Crystal & Symmetry & Theory & Result \\
\hline
Cs$_2$CaTe$_2$ & Ibam, No. 72 & r2SCAN+rVV10 & 5p-projected electron count per Cs site in the occupied bands 6.0; normalized first moment of the occupied Cs 5p projected density of states about the VBM -8.41 eV; 5s-projected electron count per Te site in the occupied bands 1.8; normalized first moment of the occupied Te 5s projected density of states about the VBM -9.35 eV; 5p-projected electron count per Te site in the occupied bands 5.4; normalized first moment of the occupied Te 5p projected density of states about the VBM -0.77 eV \\
Hf$_2$PtAl$_2$ & P4/mbm, No. 127 & DFT-r2SCAN & 5d-projected electron count per Hf site in the occupied bands 3.1; centroid of the occupied Hf 5d PDOS (E$_F$ = 0) -2.00 eV; 5d-projected electron count per Pt site in the occupied bands 8.9; centroid of the occupied Pt 5d PDOS (E$_F$ = 0) -3.83 eV; 3p-projected electron count per Al site in the occupied bands 2.4; centroid of the occupied Al 3p PDOS (E$_F$ = 0) -3.07 eV \\
YCoRuP$_2$ & I$\bar{4}$m2, No. 119 & DFT-r2SCAN & 4d-projected electron count per Y site in the occupied bands 2.3; centroid of the occupied Y 4d PDOS (E$_F$ = 0) -3.57 eV; 3d-projected electron count per Co site in the occupied bands 8.0; centroid of the occupied Co 3d PDOS (E$_F$ = 0) -2.25 eV; 4d-projected electron count per Ru site in the occupied bands 7.5; centroid of the occupied Ru 4d PDOS (E$_F$ = 0) -3.54 eV \\
Y$_8$ZnTe$_4$Se$_3$ & R$\bar{3}$m, No. 166 & r2SCAN+rVV10 & 5p-projected electron count per Te site in the occupied bands 4.6; centroid of the occupied Te 5p PDOS (E$_F$ = 0) -4.15 eV; 4p-projected electron count per Se site in the occupied bands 4.6; centroid of the occupied Se 4p PDOS (E$_F$ = 0) -5.10 eV \\
CuAgAl$_2$ & Cmcm, No. 63 & DFT-r2SCAN & 3d-projected electron count per Cu site in the occupied bands 9.7; centroid of the occupied Cu 3d PDOS (E$_F$ = 0) -4.60 eV; 4d-projected electron count per Ag site in the occupied bands 9.8; centroid of the occupied Ag 4d PDOS (E$_F$ = 0) -6.00 eV; 3p-projected electron count per Al site in the occupied bands 2.5; centroid of the occupied Al 3p PDOS (E$_F$ = 0) -4.58 eV \\
PuWN$_3$ & R3c, No. 161 & DFT-r2SCAN & 2p-projected electron count per N site in the occupied bands 4.0; centroid of the occupied N 2p PDOS (E$_F$ = 0) -4.17 eV \\
Tb$_5$Ru$_{19}$P$_{12}$ & P$\bar{6}$2m, No. 189 & DFT-r2SCAN & 5d-projected electron count per Tb site in the occupied bands 2.2; centroid of the occupied Tb 5d PDOS (E$_F$ = 0) -2.86 eV; 4d-projected electron count per Ru site in the occupied bands 7.4; centroid of the occupied Ru 4d PDOS (E$_F$ = 0) -2.64 eV; 3p-projected electron count per P site in the occupied bands 3.3; centroid of the occupied P 3p PDOS (E$_F$ = 0) -5.09 eV \\
KBaBiPoO$_6$ & P2$_1$/m, No. 11 & DFT-r2SCAN & 6p-projected electron count per Bi site in the occupied bands 1.2; centroid of the occupied Bi 6p PDOS (E$_F$ = 0) -4.73 eV; 6p-projected electron count per Po site in the occupied bands 1.4; centroid of the occupied Po 6p PDOS (E$_F$ = 0) -5.42 eV; 2p-projected electron count per O site in the occupied bands 5.1; centroid of the occupied O 2p PDOS (E$_F$ = 0) -2.73 eV \\
Cr$_3$Ge & Pm$\bar{3}$n, No. 223 & DFT-r2SCAN & 3d-projected electron count per Cr site in the occupied bands 5.2; centroid of the occupied Cr 3d PDOS (E$_F$ = 0) -2.46 eV; 4s-projected electron count per Ge site in the occupied bands 1.3; centroid of the occupied Ge 4s PDOS (E$_F$ = 0) -10.28 eV; 4p-projected electron count per Ge site in the occupied bands 3.2; centroid of the occupied Ge 4p PDOS (E$_F$ = 0) -4.39 eV \\
ordered IrGa$_{0.25}$Al$_{0.75}$ & P4/mmm, No. 123 & DFT-r2SCAN & 3p-projected electron count per Al site in the occupied bands 2.1; centroid of the occupied Al 3p PDOS (E$_F$ = 0) -5.82 eV \\
TiFe12 & I4/mmm & DFT-r2SCAN & 3d-projected electron count per Ti site in the occupied bands 2.8; centroid of the occupied Ti 3d PDOS (E$_F$ = 0) -1.89 eV; 3d-projected electron count per Fe site in the occupied bands 6.8; centroid of the occupied Fe 3d PDOS (E$_F$ = 0) -2.56 eV \\
Cs2AgF6 & I4/mmm & DFT-r2SCAN & 5p-projected electron count per Cs site in the occupied bands 6.0; normalized first moment of the occupied Cs 5p projected density of states about the VBM -5.22 eV; 4d-projected electron count per Ag site in the occupied bands 8.6; normalized first moment of the occupied Ag 4d projected density of states about the VBM -5.06 eV; 2p-projected electron count per F site in the occupied bands 5.6; normalized first moment of the occupied F 2p projected density of states about the VBM -2.47 eV \\